Calculated properties

Crystal, Space group, System, Theory, Remark, Isotropic ⁷³Ge hyperfine coupling a [MHz], Axial ⁷³Ge hyperfine coupling b (A∥ = a + 2b) [MHz]
zincblende GeSi, "F-43m, No. 216", "Ni at the Si position, an ordered alloy, charge -2, spin 1, about C3v symmetry, nucleus: Ge with 4 Si at 2.40 to 2.41 Å, 6.05 Å from the atom with the most spin, mean of 6 alike", PBEsol on HSE06 geometries, not a gapped ground state in this method; the isotropic part lacks core polarization, -4.73, -0.74
rutile GeO2, -, "Cu at the Ge position, charge -2, spin 1/2, about C2h symmetry, nucleus: Ge with 6 O at 1.83 to 1.96 Å, 3.38 Å from the atom with the most spin, mean of 2 alike", DFT-HSE06, the isotropic part lacks core polarization, -2.22, -0.19
α-Ge, -, "complex formed by a N substitutional and a C substitutional, at the measured lattice, charge -2, spin 1/2, about C1 symmetry, nucleus: Ge with 4 Ge at 2.46 to 2.52 Å, 5.59 Å from the atom with the most spin", PBEsol on HSE06 geometries, probably depends on the cell's size; the isotropic part lacks core polarization, -9.93, -1.27
corundum (Al2O3), -, "complex formed by La at the Al position and Ge at the Al position, charge 0, spin 1/2, about C1 symmetry, nucleus: Ge with 6 O at 1.94 to 2.15 Å, part of the defect and with the most spin", r2SCAN on HSE06 geometries, this charge is never the stable one; the isotropic part lacks core polarization, -1457, -3.47
wurtzite AlN, -, "complex formed by a vacant Al site and Ge at the Al position, charge 0, spin 1, about C1 symmetry, nucleus: Ge with 4 N at 1.79 to 1.90 Å, part of the defect, 3.75 Å from the atom with the most spin", r2SCAN on HSE06 geometries, the isotropic part lacks core polarization, 0.46, 0.03